With r2SCAN, we obtain for Ni2AsBr (space group P-6m2) a formation energy from the elements of -0.1 eV/atom.
Calculations on Cd7S6Se (space group R3m) with WC (remark: doubtful: it includes the strain energy of another functional's geometry) yield a formation energy from the elements of -0.6 eV/atom.
Calculations on Cd2Zn2S3Se (space group P3m1) with PBEsol yield a formation energy from the elements of -0.7 eV/atom.
With PET-OMat-S (machine-learned potential), we obtain for the sodium tantalum sulfide NaTaS3 (space group Amm2) a formation energy from the elements of -0.9 eV/atom.